{"compound": "infinite-layer SrCuO₂", "method": "DFT (PBE)", "average volume per atom [Å^3/atom]": 13.7}
{"compound": "hexagonal Li₆CTe", "space_group": "P-6m2, #187", "method": "r2SCAN meta-GGA", "average volume per atom [Å^3/atom]": 15.3}
{"compound": "hexagonal TaNbCN", "space_group": "P6₃mc, #186", "system": "biaxially strained by +1.6% in the (0001) plane", "method": "PET-OMat-S (machine-learned potential)", "average volume per atom [Å^3/atom]": 11.6}
{"compound": "In2PBr", "space_group": "R3m", "method": "PBEsol+D3", "average volume per atom [Å^3/atom]": 30.3}
{"compound": "cubic perovskite SrFeO₃", "system": "AFM, alternating (110) planes", "method": "DFT (PBE)", "average volume per atom [Å^3/atom]": 11.5}
{"compound": "monoclinic LiFeO₂", "space_group": "C2/m, #12", "method": "SevenNet-0 (machine-learned potential)", "remark": "doubtful: it relaxed to a cell whose proportions differ from the given one's by over 8%", "average volume per atom [Å^3/atom]": 9.5}
{"compound": "CdGeAs2", "space_group": "Fdd2", "method": "DFT (PBEsol)", "average volume per atom [Å^3/atom]": 25.1}
{"compound": "trigonal In₃GaSe₃S", "space_group": "P3m1, #156", "method": "PBE+D3(BJ)", "average volume per atom [Å^3/atom]": 27.2}